Simulation summary

lone Ru adatom on biaxially stretched single-layer WSe$_2$ (3% tensile strain) by r2SCAN+rVV10 -> shortest distance to an Se atom at the most stable adsorption site 2.39 Å, height above the topmost atom of the clean surface at the most stable adsorption site 1.17 Å, Bader charge q in the most favorable site 0.21 e, abs(μ$_{spin}$) on the adatom (Hirshfeld, lowest site) 1.50 Bohr magnetons